When a Pca2_1 Hf0.5Zr0.5O2 (001) slab in vacuum (6 cation layers) (polar axis c, Hf and Zr in alternate planes, with 2 × (F⁻ added on the positive face and O replaced by F on the negative face) per 26 Å² cell, faces named by its polarization as cut) is calculated with r2SCAN+rVV10 (remark: not checked against measurements; the film left that phase as it relaxed, and what it became depends on the search), the mean bond length of F bound to 2 cations (at the polarization's negative face) is 2.14 Å, the mean Bader charge of F bound to 2 cations (at the polarization's negative face) is -0.75 e, the mean bond length of O bound to 2 cations (at the polarization's negative face) is 1.96 Å, the mean Bader charge of O bound to 2 cations (at the polarization's negative face) is -1.23 e, the mean bond length of O bound to 3 cations (at the polarization's negative face) is 2.10 Å and the mean Bader charge of O bound to 3 cations (at the polarization's negative face) is -1.31 e.
When a Pca2_1 ZrO2 (001) slab in vacuum (6 cation layers) (polar axis c, with 1 × (F⁻ added on the positive face and H⁺ added on the negative face) per 27 Å² cell) is calculated with r2SCAN+rVV10 (remark: not checked against measurements), the mean bond length of F bound to 2 cations (at the polarization's positive face) is 2.25 Å, the mean Bader charge of F bound to 2 cations (at the polarization's positive face) is -0.79 e, the mean bond length of O bound to 2 cations (at the polarization's positive face) is 2.02 Å, the mean Bader charge of O bound to 2 cations (at the polarization's positive face) is -1.29 e, the mean bond length of O bound to 3 cations (at the polarization's positive face) is 2.17 Å and the mean Bader charge of O bound to 3 cations (at the polarization's positive face) is -1.26 e.
When a Pca2_1 HfO2 (111) slab in vacuum (4 cation layers) (polar axis c, with 1 × (F⁻ added on the positive face and O replaced by F on the negative face) per 45 Å² cell) is calculated with r2SCAN+rVV10 (remark: not checked against measurements), the mean bond length of F bound to 2 cations (at the polarization's negative face) is 2.16 Å, the mean Bader charge of F bound to 2 cations (at the polarization's negative face) is -0.78 e, the mean bond length of O bound to 2 cations (at the polarization's negative face) is 1.99 Å, the mean Bader charge of O bound to 2 cations (at the polarization's negative face) is -1.27 e, the mean bond length of O bound to 3 cations (at the polarization's negative face) is 2.14 Å and the mean Bader charge of O bound to 3 cations (at the polarization's negative face) is -1.33 e.
We ran r2SCAN+rVV10 on a freestanding MgO thin film with (110) surfaces and 10 cation layers derived from the Fm-3m rocksalt structure (2×2 cell, with 5 HF taken up on each face per 50 Å² cell) (remark: not checked against measurements) and found that its mean bond length of F bound to 2 cations (at the surface) is 1.89 Å, its mean Bader charge of F bound to 2 cations (at the surface) is -0.86 e, its mean bond length of F bound to 4 cations (at the surface) is 2.04 Å, its mean Bader charge of F bound to 4 cations (at the surface) is -0.89 e, its mean bond length of OH bound to 2 cations (at the surface) is 1.93 Å and its mean Bader charge of OH bound to 2 cations (at the surface) is -0.80 e.